Simulation summary

## amorphous InGaZnO4 of low density (5.24 g/cm³), O atom (bonded to 1 In and 2 Ga; 2.22 Å from the defect) at interstitial H (charge +1; as a hydroxyl; nearest metals Ga at 2.4 Å, Ga at 2.6 Å, In at 2.8 Å, In at 3.1 Å and Zn at 3.3 Å)
r²SCAN results
remark: such values missed their lab check; a learned potential made the glass; includes a lasting rearrangement of the glass
quadrupole coupling C_Q of ¹⁷O: 4.27 MHz
field-gradient asymmetry η: 0.67

## amorphous indium gallium oxide with an atomic In:Ga ratio of 2:1, O atom (bonded to 3 In and 1 Ga; 3.90 Å from the defect) at interstitial H (charge -1; as a hydroxyl; nearest metals In at 2.4 Å, In at 2.5 Å, In at 2.5 Å, In at 2.6 Å and Ga at 3.0 Å)
HSE06 on r2SCAN geometries results
remark: such values missed their lab check; a learned potential made the glass; metals trap two of the electrons, and in HSE06 such forms are almost never as stable as charge +1; includes a lasting rearrangement of the glass
quadrupole coupling C_Q of ¹⁷O: -1.81 MHz

## In-Ga-Zn oxide (amorphous, 3:1:2 metal atomic ratio), O atom (bonded to 3 In and 1 Ga; to 2 In and 1 Ga without the defect; 3.66 Å from the defect) at two interstitial H from a split H2 (charge 0; as one H on metal and a hydroxyl; the metals nearest to either H are Zn at 1.6 Å, Zn at 1.9 Å, Ga at 2.3 Å, Zn at 2.5 Å and In at 2.7 Å)
LAK on r2SCAN geometries results
remark: such values missed their lab check; a learned potential made the glass; includes a lasting rearrangement of the glass; the sign means little, as η is near 1
quadrupole coupling C_Q of ¹⁷O: -2.49 MHz

## amorphous Ga-Zn oxide (Ga:Zn = 1:2), O atom (bonded to 1 Ga and 2 Zn; 3.89 Å from the defect) at interstitial H (charge -1; as a hydroxyl; nearest metals Zn at 2.5 Å, Ga at 2.5 Å, Zn at 2.6 Å, Ga at 2.7 Å and Zn at 2.8 Å)
HSE06 on r2SCAN geometries results
remark: such values missed their lab check; a learned potential made the glass; it may ionize in a larger cell; metals trap two of the electrons, and in HSE06 such forms are almost never as stable as charge +1
quadrupole coupling C_Q of ¹⁷O: 5.86 MHz

## amorphous Ga-Zn oxide (Ga:Zn = 1:1), O atom (bonded to 2 Ga and 1 Zn; 3.41 Å from the defect) at interstitial H (charge +1; as a hydroxyl; nearest metals Ga at 2.4 Å, Zn at 2.6 Å, Zn at 2.9 Å, Ga at 3.2 Å and Zn at 3.2 Å)
LAK on r2SCAN geometries results
remark: such values missed their lab check; a learned potential made the glass; includes a lasting rearrangement of the glass
quadrupole coupling C_Q of ¹⁷O: 5.03 MHz

## a-Ga2O3, O atom (bonded to 3 Ga; 3.45 Å from the defect) (the lower in coupling of 2 such) at an O vacancy with one H 2.4 Å away (charge -1; as H on metal; the missing O was bonded to 4 Ga; the metals nearest to the vacant site are Ga at 1.2 Å, Ga at 1.5 Å, Ga at 3.2 Å, Ga at 3.4 Å and Ga at 3.4 Å)
LAK on r2SCAN geometries results
remark: such values missed their lab check; a learned potential made the glass; metals trap two of the electrons
quadrupole coupling C_Q of ¹⁷O: 3.92 MHz

## In-Ga-Zn oxide (amorphous, 1:2:1 metal atomic ratio), O atom (bonded to 2 Ga and 1 Zn; 2.82 Å from the defect) at interstitial H (charge -1; as a hydroxyl; nearest metals Ga at 2.2 Å, Zn at 2.4 Å, Zn at 2.5 Å, Ga at 2.5 Å and Zn at 2.6 Å)
HSE06 on r2SCAN geometries results
remark: such values missed their lab check; a learned potential made the glass; metals trap two of the electrons, and in HSE06 such forms are almost never as stable as charge +1; includes a lasting rearrangement of the glass
quadrupole coupling C_Q of ¹⁷O: 5.58 MHz

## amorphous indium gallium oxide with an atomic In:Ga ratio of 1:1, O atom (bonded to 1 In and 2 Ga; 2.99 Å from the defect) at an O vacancy (charge 0; the missing O was bonded to 3 Ga; nearest metals Ga at 1.4 Å, Ga at 1.9 Å, Ga at 2.3 Å, In at 3.4 Å and Ga at 3.7 Å)
LAK on r2SCAN geometries results
remark: such values missed their lab check; a learned potential made the glass
quadrupole coupling C_Q of ¹⁷O: 4.48 MHz

## In-Ga-Zn oxide (amorphous, 2:1:3 metal atomic ratio), O atom (bonded to 1 Ga and 3 Zn at 1.86 to 2.16 Å), quenched sample no. 6, free of defects
HSE06 on r2SCAN geometries results
remark: such values missed their lab check; a learned potential made the glass; the sign means little, as η is near 1
quadrupole coupling C_Q of ¹⁷O: -3.64 MHz

## amorphous gallium zinc oxide with an atomic Ga:Zn ratio of 2:1, O atom (bonded to 2 Ga and 1 Zn; 3.55 Å from the defect) at interstitial H (charge -1; as H on metal; nearest metals Ga at 1.6 Å, Ga at 2.5 Å, Zn at 2.6 Å, Ga at 2.9 Å and Ga at 3.1 Å)
LAK on r2SCAN geometries results
remark: such values missed their lab check; a learned potential made the glass; usually not the lowest form at this charge; the sign means little, as η is near 1
quadrupole coupling C_Q of ¹⁷O: 4.21 MHz

## a-In2O3, O atom (neighbours In at 2.06 Å (which has 5 O), In at 2.08 Å (5 O), In at 2.08 Å (5 O); 2.52 Å from the defect) at an O vacancy (charge +2; the missing O was bonded to 4 In; nearest metals In at 2.4 Å, In at 2.4 Å, In at 2.4 Å, In at 2.5 Å and In at 3.1 Å)
LAK on r2SCAN geometries results
remark: such values missed their lab check; a learned potential made the glass
quadrupole coupling C_Q of ¹⁷O: 3.57 MHz
field-gradient asymmetry η: 0.54

## In-Ga-Zn oxide (amorphous, 2:1:1 metal atomic ratio), O atom (bonded to 4 In; 3.39 Å from the defect) at interstitial H (charge -1; as H on metal; nearest metals In at 1.8 Å, In at 2.1 Å, In at 2.8 Å, Ga at 3.1 Å and In at 3.2 Å)
LAK on r2SCAN geometries results
remark: such values missed their lab check; a learned potential made the glass; usually not the lowest form at this charge
quadrupole coupling C_Q of ¹⁷O: -2.37 MHz

## In-Ga-Zn oxide (amorphous, 3:2:1 metal atomic ratio), O atom (bonded to 2 In, 1 Ga and 1 Zn at 2.01 to 2.11 Å), quenched sample no. 7, free of defects
r²SCAN results
remark: such values missed their lab check; a learned potential made the glass
quadrupole coupling C_Q of ¹⁷O: 2.45 MHz
field-gradient asymmetry η: 0.72

## In-Ga-Zn oxide (amorphous, 5:1:6 metal atomic ratio), O atom (bonded to 2 In and 2 Zn; 3.46 Å from the defect) at an O vacancy (charge +2; the missing O was bonded to 4 Zn; nearest metals Zn at 2.5 Å, Zn at 2.6 Å, Zn at 2.6 Å, Zn at 2.9 Å and Zn at 3.0 Å)
r²SCAN results
remark: such values missed their lab check; a learned potential made the glass
quadrupole coupling C_Q of ¹⁷O: 3.91 MHz
field-gradient asymmetry η: 0.61

## amorphous indium gallium oxide with an atomic In:Ga ratio of 1:5, O atom (bonded to 1 In and 2 Ga; 3.91 Å from the defect) at an O vacancy (charge +2; the missing O was bonded to 3 Ga; nearest metals Ga at 2.1 Å, Ga at 2.3 Å, Ga at 2.7 Å, Ga at 2.7 Å and Ga at 3.8 Å)
HSE06 on r2SCAN geometries results
remark: such values missed their lab check; a learned potential made the glass
quadrupole coupling C_Q of ¹⁷O: 5.50 MHz

## amorphous indium zinc oxide with an atomic In:Zn ratio of 2:1, O atom (bonded to 2 In and 2 Zn at 1.96 to 2.28 Å), quenched sample no. 6, free of defects
r²SCAN results
remark: such values missed their lab check; a learned potential made the glass
quadrupole coupling C_Q of ¹⁷O: 4.07 MHz
field-gradient asymmetry η: 0.41